formula  system  theory  remark  result
amorphous In-Ga-Zn oxide (In:Ga:Zn = 2:1:2)  Zn atom (neighbours O at 1.97, 1.97, 1.98 and 2.03 Å; nearest metal Ga at 2.91 Å; 4.94 Å from the defect) at an O vacancy (charge +1; the missing O was bonded to 1 In, 1 Ga and 1 Zn; nearest metals Ga at 1.8 Å, Zn at 1.9 Å, In at 2.4 Å, Zn at 3.3 Å and Zn at 3.4 Å)  r²SCAN  a learned potential made the glass; this form is never the stable one in HSE06  integrated s spin density within the atom's PAW sphere 0.004 electrons; p-projected spin density integrated over the atomic PAW sphere 0.003 electrons; d-projected spin population within the atomic PAW sphere 0.003 electrons
Ga2O3 in the amorphous state  O atom (neighbours Ga at 1.87 Å (which has 4 O), Ga at 1.94 Å (4 O), Ga at 2.22 Å (6 O); H at 1.86 Å; 1.86 Å from the defect) with the most spin in its sphere at interstitial H (charge 0; as H on metal; nearest metals Ga at 1.8 Å, Ga at 2.3 Å, Ga at 2.7 Å, Ga at 3.0 Å and Ga at 3.0 Å)  LAK on r2SCAN geometries  a learned potential made the glass; this form is never the stable one in HSE06  integrated s spin density within the atom's PAW sphere 0.013 electrons; p-projected spin density integrated over the atomic PAW sphere 0.329 electrons
amorphous oxide of Ga and Zn in the atomic ratio 5:1  O atom (neighbours Ga at 1.87 Å (which has 4 O), Ga at 1.94 Å (4 O), Zn at 2.06 Å (4 O), Ga at 2.26 Å (5 O); 2.4 Å from the defect) at an O vacancy (charge +1; the missing O was bonded to 3 Ga; nearest metals Ga at 1.9 Å, Ga at 2.1 Å, Ga at 2.4 Å, Ga at 2.4 Å and Ga at 3.2 Å)  HSE06 on r2SCAN geometries  a learned potential made the glass; this form is never the stable one in HSE06  integrated s spin density within the atom's PAW sphere 0.006 electrons; p-projected spin density integrated over the atomic PAW sphere 0.073 electrons
amorphous phase of In-Ga-Zn-O with 1:2:1 cation stoichiometry  Ga atom (neighbours O at 1.83, 1.86 and 1.86 Å; nearest metal In at 2.98 Å; 1.68 Å from the defect) at an O vacancy (charge +1; the missing O was bonded to 1 In and 2 Ga; nearest metals Ga at 1.7 Å, In at 1.8 Å, Ga at 2.8 Å, Zn at 3.3 Å and Ga at 3.4 Å)  LAK on r2SCAN geometries  a learned potential made the glass; this form is never the stable one in HSE06  integrated s spin density within the atom's PAW sphere 0.062 electrons; p-projected spin density integrated over the atomic PAW sphere 0.082 electrons; d-projected spin population within the atomic PAW sphere 0.010 electrons
amorphous oxide of In and Zn in the atomic ratio 1:2  O atom (neighbours Zn at 1.97 Å (which has 4 O), Zn at 2.03 Å (5 O), In at 2.18 Å (5 O), In at 2.26 Å (6 O); 2.44 Å from the defect) at interstitial H (charge 0; as H on metal; nearest metals Zn at 1.7 Å, Zn at 1.8 Å, In at 2.3 Å, In at 2.7 Å and Zn at 3.5 Å)  LAK on r2SCAN geometries  a learned potential made the glass; this form is never the stable one in HSE06  integrated s spin density within the atom's PAW sphere 0.003 electrons; p-projected spin density integrated over the atomic PAW sphere 0.071 electrons
amorphous InGaZnO4 with a low mass density of 4.75 g cm⁻³  In atom (neighbours O at 2.05, 2.13, 2.13, 2.15 and 2.20 Å; nearest metal Zn at 2.92 Å; 4.19 Å from the defect) at an O vacancy (charge +1; the missing O was bonded to 2 In, 1 Ga and 1 Zn; nearest metals Ga at 2.1 Å, In at 2.1 Å, Zn at 2.6 Å, In at 2.6 Å and Zn at 3.5 Å)  HSE06 on r2SCAN geometries  a learned potential made the glass; this form is never the stable one in HSE06  integrated s spin density within the atom's PAW sphere 0.003 electrons; p-projected spin density integrated over the atomic PAW sphere 0.000 electrons; d-projected spin population within the atomic PAW sphere 0.000 electrons
amorphous phase of In-Ga-Zn-O with 1:1:4 cation stoichiometry  O atom (neighbours Zn at 1.84 Å (which has 3 O), Zn at 1.94 Å (4 O), Zn at 1.95 Å (4 O); 2.95 Å from the defect) at an O vacancy (charge +1; the missing O was bonded to 1 Ga and 3 Zn; nearest metals Ga at 1.7 Å, Zn at 1.7 Å, Zn at 2.2 Å, Zn at 2.6 Å and Zn at 2.9 Å)  HSE06 on r2SCAN geometries  a learned potential made the glass; this form is never the stable one in HSE06  integrated s spin density within the atom's PAW sphere 0.003 electrons; p-projected spin density integrated over the atomic PAW sphere 0.066 electrons
amorphous oxide of Ga and Zn in the atomic ratio 1:2  Zn atom (neighbours O at 1.86, 1.96 and 2.13 Å; nearest metal Zn at 2.51 Å; 2.03 Å from the defect) with the most spin in its sphere at an O vacancy (charge +1; the missing O was bonded to 1 Ga and 3 Zn; nearest metals Zn at 2.0 Å, Zn at 2.1 Å, Zn at 2.3 Å, Zn at 3.0 Å and Ga at 3.0 Å)  HSE06 on r2SCAN geometries  a learned potential made the glass; this form is never the stable one in HSE06  integrated s spin density within the atom's PAW sphere 0.067 electrons; p-projected spin density integrated over the atomic PAW sphere 0.064 electrons; d-projected spin population within the atomic PAW sphere 0.003 electrons